1. Sn2TiO4 (space group P42/mbc), As substituting for Ti, 1 in 4: HSE06 theoretical gap between filled and empty levels 0.000 eV
2. WRu5 (space group P-62m, No. 189), (10-10) surface, 8.2 Å film: MACE-MPA-0 (machine-learned potential) surface energy 3.03 J/m²
3. In6GaAs2Sb5 (space group R3m, No. 160): PET-OMAD-S (machine-learned potential) shear modulus (Hill average) 21.22 GPa, Young's modulus (Hill average) 55.06 GPa, elastic constant C11 75.99 GPa, elastic constant C12 29.07 GPa, elastic constant C13 28.53 GPa, elastic constant C33 83.06 GPa
4. Zr4AlAs (space group P4/mcc, No. 124), (101) surface, 8.4 Å film: HSE06 work function 3.52 eV
5. La3IrPt2 (space group C2/m, No. 12), substitutional Ag impurity at the Pt site (site 2 of 2), 1 in 12: r2SCAN+SOC (remark: doubtful: it includes the strain energy of another functional's geometry) substitution energy 2.12 eV
6. Sr2YAg2 (space group P4/mbm, No. 127): HSE06 density of states within about 0.4 eV of the Fermi level 0.691 states/eV per atom
7. Ta2BP (space group P63/mmc, No. 194), (11-20) surface, 8.3 Å film: HSE06 work function 4.24 eV
8. LiNbO3-type MgTiO3 (space group R3c, No. 161), substitutional Te impurity at the Mg site, 1 in 8: r2SCAN+rVV10 substitution energy 8.59 eV
9. 2H-TaS2, substitutional Hf impurity at the Ta site, 1 in 8: LDA (remark: doubtful: it includes the strain energy of another functional's geometry) substitution energy -0.45 eV
10. Mg3YNi8 (space group R3m, No. 160): PBEsol density of states within about 0.4 eV of the Fermi level 0.913 states/eV per atom
11. CoO8Cl2 (space group R-3), sheet, 2 layers: rVV10 ionization energy 7.42 eV
12. La5Ir2Zn5 (space group C2/m, No. 12), (100) surface, 17.2 Å film: MS-PBEl density of states within about 0.2 eV of the Fermi level 0.857 states/eV per atom
13. Pd2Te3 (space group R-3m, No. 166), neutral Pd antisite on the Te site (3-fold site), 35-atom cell: HSE06 density of states within about 0.4 eV of the Fermi level 0.446 states/eV per atom
14. Ag4Cu (space group C2/c, No. 15): vdW-DF density of states within about 0.2 eV of the Fermi level 0.251 states/eV per atom
15. Au3Ag2In (space group P2/m, No. 10), (001) surface, 6.4 Å film: TM (remark: doubtful: it includes the strain energy of another functional's geometry) surface energy 1.12 J/m²
16. La2Rh2Bi, (100) thin film, about 8 Å thick (on the ordered crystal's own axes): PBEsol work function 2.91 eV
17. Pt3Ag7 (space group Pmm2, No. 25), (110) surface, 4.6 Å film: vdW-DF-cx work function 5.01 eV
18. MoW3Cr2Pd2N2 (space group Fmmm, No. 69): r2SCAN volume 12.9 Å³ per atom
19. La2PdO2 (space group I4/mmm, No. 139), (100) surface, 5.9 Å film: r2SCAN+D3(BJ)-ATM surface energy 1.15 J/m²
20. La2InGa (space group P4/mmm, No. 123): PBEsol formation energy -0.54 eV per atom
21. AgBi2F8 (space group C2/m, No. 12): r2SCAN elastic Debye temperature 270.0 K
22. CaTiF6, (001) thin film, about 8 Å thick, with H for the outermost F: HSE12s electron affinity 3.20 eV
23. MgHg2Te3 (space group Cmc21, No. 36), (100) surface, 6.9 Å film: HISS (remark: doubtful: it includes the strain energy of another functional's geometry) surface energy 0.15 J/m²
24. Ga3NPAs (space group P3m1), neutral Ga vacancy (site 4 of 6), 36-atom cell: r2SCAN mean outward shift of the defect site's first shell of neighbours 0.048 Å, largest shift of a host atom 0.654 Å
25. Cs2FeF4 (space group I4/mmm, No. 139): MS1 largest spin moment on one atom 3.718 μB
26. NbMnRuIr (space group F-43m, No. 216): PBEsol theoretical band gap 0.00 eV
27. TiVMo2N4 (space group P-6m2, No. 187), substitutional S impurity at the N site (next to 3 Mo and 3 V), 1 in 16: optB88-vdW density of states within about 0.4 eV of the Fermi level 0.420 states/eV per atom
28. CrIr (space group Pmma, No. 51): vdW-DF-cx (remark: doubtful) mean Fermi velocity 3.781 10⁵ m/s
29. CuZrF6 (space group C2/m, No. 12), (001) surface, 12.4 Å film: r2SCAN+rVV10 (remark: doubtful: it includes the strain energy of another functional's geometry) surface energy 0.28 J/m²
30. SrSe3 (space group P-421m, No. 113): PBEsol elastic Debye temperature 248.6 K
31. La3InGe (space group Fmmm): OFR2 (remark: doubtful: it includes the strain energy of another functional's geometry) formation energy -0.66 eV per atom
32. Ti3GaC (space group P4/mbm), (100) surface, 5.8 Å film: r2SCAN mean distance to the nearest neighbour 2.154 Å, distance between the film's outermost nuclei 4.973 Å, shortest distance between two atoms 1.951 Å